Calculated properties

aqueous-phase hydrolysis of the Si-O linkage by H3O⁺ in the Si(OSiH3)F2-OSiH3 cluster representing SiO2, 6 further explicit waters, etchant at 1 mol/L, associative path / LC-ωPBE-D3(BJ)/SMD//B3LYP-D4 (remark: this method missed its lab check; probably too high, as the hydronium must stay beside the bond) / Gibbs free energy of the third intermediate (adduct) relative to the separated reactants at 25 °C 53.1 kJ mol⁻¹ / fourth transition-state free energy with respect to infinitely separated reactants (silicon–oxygen bond cleavage, 25 °C) 58.4 kJ mol⁻¹ / G(product complex) − G(separated reactants) at 25 °C 43.0 kJ mol⁻¹
aqueous WO2(OH)-OWO2OH + HF2⁻ reaction (W–O cleavage, WO3 cluster model), 4 further explicit waters, etchant at 1 mol/L, a path on which the metal first binds the new group / PBE0-D3(BJ)/SMD//B3LYP-D4 (remark: this method missed its lab check; includes the metal's uptake of water; the metal may hold too few waters; forms with a further bridge, which can be much lower, were left out) / free energy of intermediate 3 with respect to the isolated reactants at 25 °C (bond not yet cleaved, metal bearing a new group other than water) -66.1 kJ mol⁻¹ / fourth transition-state free energy with respect to infinitely separated reactants (tungsten–oxygen bond cleavage, 25 °C) -43.9 kJ mol⁻¹ / G(product complex) − G(separated reactants) at 25 °C -53.8 kJ mol⁻¹
the aqueous cleavage of the Si-N bond of Si(NH2)(OH)2-N(SiH3)2 (a cluster model of silicon nitride) by H2F3⁻, 3 further explicit waters, etchant at 1 mol/L, associative path / PBE0-D3(BJ)/SMD//B3LYP-D4 (remark: this method missed its lab check) / Gibbs free energy of the third intermediate (adduct) relative to the separated reactants at 25 °C -19.6 kJ mol⁻¹ / G(product complex) − G(separated reactants) at 25 °C -63.1 kJ mol⁻¹
H3PO4-induced splitting of the Si–N bond in a water-solvated silicon nitride cluster (Si(NH2)2F-NHSiH3), 6 further explicit waters, etchant at 1 mol/L, associative path / ωB97M-V/C-PCM//B3LYP-D4 (remark: this method missed its lab check) / Gibbs free energy of the third intermediate (adduct) relative to the separated reactants at 25 °C -21.0 kJ mol⁻¹ / G_rel of the 4th TS (H transfer, 25 °C, zero at separated reactants) -22.7 kJ mol⁻¹ / Gibbs free energy change from the separated reactants to the fourth intermediate (an adduct) at 25 °C -31.0 kJ mol⁻¹ / relative Gibbs energy of intermediate 5 (adduct, 25 °C, separated reactants = 0) -81.8 kJ mol⁻¹ / relative free energy of TS6 (Si-N scission, 25 °C, isolated reactants = 0) -52.2 kJ mol⁻¹ / G(product complex) − G(separated reactants) at 25 °C -64.6 kJ mol⁻¹
aqueous cleavage of the Ge-O bond of Ge(OH)3-OSiH3 (a cluster model of SiGe's oxide) by oxalic acid, 3 further explicit waters, etchant at 1 mol/L, associative path / r2SCAN-D4/SMD//B3LYP-D4 (remark: this method missed its lab check) / Gibbs free energy of the third intermediate (adduct) relative to the separated reactants at 25 °C -8.7 kJ mol⁻¹ / Gibbs free energy change from the separated reactants to the fourth intermediate (an adduct) at 25 °C -4.1 kJ mol⁻¹ / free energy ΔG at 25 °C of transition state 5 (transfer of hydrogen) relative to the free reactants 9.9 kJ mol⁻¹ / relative Gibbs energy of intermediate 5 (adduct, 25 °C, separated reactants = 0) 12.3 kJ mol⁻¹ / free energy of the sixth intermediate, an adduct, with respect to the isolated reactants at 25 °C 25.0 kJ mol⁻¹ / ΔG of the seventh saddle point relative to separated reactants, breaking of the Ge-O bond, 25 °C 27.4 kJ mol⁻¹
Zr-O bond breaking by H3PO4(aq) in ZrO2 modeled as a Zr(OH)3-OZr(OH)3 cluster, 2 further explicit waters, etchant at 1 mol/L, a path on which the metal first binds the new group / LC-ωPBE-D3(BJ)/SMD//B3LYP-D4 (remark: this method missed its lab check; includes the metal's uptake of water; the metal may hold too few waters; forms with a further bridge, which can be much lower, were left out) / free energy of intermediate 3 with respect to the isolated reactants at 25 °C (bond not yet cleaved, metal bearing a new group other than water) -141.5 kJ mol⁻¹ / fourth transition-state free energy with respect to infinitely separated reactants (zirconium–oxygen bond cleavage, 25 °C) -93.1 kJ mol⁻¹ / G(product complex) − G(separated reactants) at 25 °C -95.3 kJ mol⁻¹
the aqueous cleavage of the Ge-Ge bond of Ge(OH)2F-GeH3 (a cluster model of germanium) by F⁻, 3 further explicit waters, etchant at 1 mol/L, associative path / PBE0-D3(BJ)/SMD//B3LYP-D4 (remark: this method missed its lab check) / Gibbs free energy of intermediate 3 (bond cleaved, new group on the central atom) relative to the separated reactants at 25 °C 114.1 kJ mol⁻¹ / Gibbs free energy of the fourth transition state (2 H transfers) relative to the separated reactants at 25 °C 121.9 kJ mol⁻¹ / G(product complex) − G(separated reactants) at 25 °C 9.0 kJ mol⁻¹
aqueous-phase scission of the silicon–oxygen bond in SiF3-OSiH3 (a molecular model for SiO2) by H2O2 (whose oxygen–oxygen bond stays intact), 3 further explicit waters, etchant at 1 mol/L, associative path / PBE0-D3(BJ)/SMD//B3LYP-D4 (remark: this method missed its lab check) / Gibbs free energy of the third intermediate (adduct) relative to the separated reactants at 25 °C 53.1 kJ mol⁻¹ / fourth transition-state free energy with respect to infinitely separated reactants (silicon–oxygen bond cleavage, 25 °C) 64.2 kJ mol⁻¹ / G(product complex) − G(separated reactants) at 25 °C 40.6 kJ mol⁻¹
the aqueous cleavage of the Zr-O bond of Zr(OH)3-OZr(OH)3 (a cluster model of ZrO2) by HF, 4 further explicit waters, etchant at 1 mol/L, a path on which the metal first binds the new group / PBE0-D3(BJ)/SMD//B3LYP-D4 (remark: this method missed its lab check; includes the metal's uptake of water; the metal may hold too few waters; forms with a further bridge, which can be much lower, were left out) / free energy of intermediate 3 with respect to the isolated reactants at 25 °C (bond not yet cleaved, metal bearing a new group other than water) -60.3 kJ mol⁻¹ / fourth transition-state free energy with respect to infinitely separated reactants (zirconium–oxygen bond cleavage, 25 °C) -58.5 kJ mol⁻¹ / G(product complex) − G(separated reactants) at 25 °C -82.8 kJ mol⁻¹